1. CdZnS2 [P3m1, trigonal], N substituting for S (N_{S}) (next to 3 Cd and 1 Zn), doped with 25% nitrogen: PBE0 (remark: doubtful) calculated largest gap near E_F 1.021 eV, net μ_spin per cell 0.360 Bohr magnetons, max. atomic spin moment m_s 0.276 Bohr magnetons
2. AuPb2Sn2 [Aea2, orthorhombic]: PET-MAD-S 1.6 (machine-learned potential) lowest q = 0 optical phonon frequency ν_opt (minus sign if imaginary) 28.40 cm-1
3. TiMo(100) slab [Cmmm, orthorhombic], film thickness 9.5 Å: PBE workfunction 3.67 eV
4. lutetium diboride, (11-20)-oriented film, around 10 angstroms thick, outermost lutetium swapped out for zirconium: r2SCAN average DOS within approximately ±0.2 eV of the Fermi level 0.394 states/eV per atom
5. Pb3Se2Te [Immm]: LDA (VWN) calculated band gap E_g 0.34 eV
6. corundum-type indium oxide(0001) slab, film thickness 4.8 Å: HSE06 VBM depth below vacuum 6.54 eV; vs measured: In2O3 (Ia-3): ionisation energy 8.15 eV
7. Cd4ZnS5 [Cm, monoclinic]: PBEsol calculated band gap E_g 1.12 eV
8. lithium metasilicate(110) slab [Cmc21, orthorhombic], film thickness 4.6 Å: HSE06@PBE calculated direct gap E_g,dir 5.965 eV
9. InGa5As2P4 [P1, triclinic]: PBEsol mean atomic volume 21.7 Å³/atom
10. Al3PN2(110) slab [Cmc21, orthorhombic], film thickness 5.0 Å: PBE0@PBE EA 3.31 eV
11. wurtzite SiGe(10-10) slab [P63mc, hexagonal], 10.2-Å-thick slab passivated with hydrogen: HSE06@PBE calculated band gap E_g 1.47 eV; vs measured: Si0.5Ge0.5 (alloy, amorphous): optical gap 1.45 eV (film, hydrogenated a-Si,Ge:H, about 50 at.% Ge, glow discharge, Tauc plot)
12. boron nitride [Fmm2, orthorhombic], 2D form, 3-layer slab: LDA harmonic mean of the directional hole effective masses 0.675 m_0
13. Ta3B2(100) slab [P4/mbm, tetragonal], film thickness 6.2 Å: r2SCAN (remark: doubtful: it includes the strain energy of another functional's geometry) E_surf 3.47 J/m²
14. NiCuAl2 [P4/mmm, tetragonal], Pt substituting for Ni (Pt_{Ni}), doped with 12.5% platinum: LDA average DOS within approximately ±0.4 eV of the Fermi level 0.241 states/eV per atom
15. Sn4S5Se3 [P1, triclinic], Sb substituting for Se (Sb_{Se}) (site 1 of 3), on 1 of 6 sublattice sites: PBE+D3(BJ) substitutional energy 1.46 eV
16. GeSb2Se2Te2 [R3m, rhombohedral], 2D form, 2-layer slab: rev-vdW-DF2 (remark: doubtful) VBM depth below vacuum 4.79 eV
17. TiSnS2Se2 [Cm]: r²SCAN+rVV10 average DOS within approximately ±0.2 eV of the Fermi level 0.195 states/eV per atom
18. Mg3Cd3SeTe5 [P3m1, trigonal], Al substituting for Mg (Al_{Mg}) (site 2 of 3), on 1 of 9 sublattice sites: r2SCAN lattice parameter a 4.564 angstrom, unit-cell parameter c 22.20 angstrom, mean distance between the dopant and its 4 nearest neighbours 2.731 angstrom, volumetric strain based on volume per atom 0.110 %
19. iron mononitride, (110)-oriented film, around 9 angstroms thick, outermost iron swapped out for aluminum: revPBE average DOS within approximately ±0.2 eV of the Fermi level 0.398 states/eV per atom
20. Ga4Te3S [Cm, monoclinic]: LDA (remark: doubtful) effective mass of electrons 0.33 m_0
21. tin diselenide(001) slab [Fd-3m, cubic], film thickness 8.3 Å: r2SCAN EA 5.33 eV; vs measured: SnSe2 (P-3m1): electron affinity 5.18 eV (n-type)
22. WMo3Se2Te6 [P3m1, trigonal], Sb substituting for W (Sb_{W}), on 1 of 4 sublattice sites: rVV10 (remark: doubtful) net μ_spin per cell 1 Bohr magnetons
23. B19 TiPt(001) slab [Pmma, orthorhombic], film thickness 4.8 Å: r2SCAN (remark: doubtful: it includes the strain energy of another functional's geometry) E_surf 1.83 J/m²
24. Na2PdC2(11-20) slab [P-3m1, trigonal], film thickness 4.5 Å: HSE06@PBE EA 1.85 eV
25. Rb2CaHfSe4(010) slab [C2/m, monoclinic], film thickness 8.1 Å: LDA (remark: doubtful: it includes the strain energy of another functional's geometry) E_surf 0.47 J/m²
26. hafnium silicate(010) slab [Cmmm, orthorhombic], film thickness 9.8 Å: PBE0@PBE EA 4.81 eV
27. InAlO3 [R32, rhombohedral]: PBE polycrystalline shear modulus in the Voigt-Reuss-Hill approximation 84.42 GPa, polycrystalline Young's modulus (Hill) 220.1 GPa, single-crystal elastic constant C11 331.2 GPa, single-crystal elastic constant C12 157.4 GPa, single-crystal elastic constant C13 108.7 GPa, single-crystal elastic constant C33 285.0 GPa
28. titanium [Cmmm, orthorhombic], substitutional Sc atom (Sc_{Ti}) (14-fold site), +3% biaxial strain in the (10-10) plane, 1/36 doping: PBE average DOS within approximately ±0.4 eV of the Fermi level 1.208 states/eV per atom
29. Si3H [P-3m1, trigonal], 2D form, 1-layer: rev-vdW-DF2 harmonic mean of the directional hole effective masses 0.217 m_0
30. B2 ScAg(110) slab, film thickness 9.6 Å: PBEsol mean nearest-neighbor separation 2.828 angstrom, geometric slab thickness excluding atomic radii 7.236 angstrom, min. internuclear distance 2.806 angstrom
31. zirconium nitride, (10-10)-oriented film, around 8 angstroms thick, outermost zirconium swapped out for titanium: PBE workfunction 2.99 eV
32. Fe2P-type Pt2Ge(10-10) slab, film thickness 17.7 Å: PBEsol workfunction 5.13 eV